[r2SCAN] Rh [P6₃/mmc, No. 194], neutral O interstitial defect, 36 atoms per supercell, pure elements as reference: defect formation energy = 1.2 eV
[PBE] Cu₂NF [P4̄m2, No. 115], neutral N vacancy, 32 atoms per supercell, pure elements as reference: defect formation energy = -1.6 eV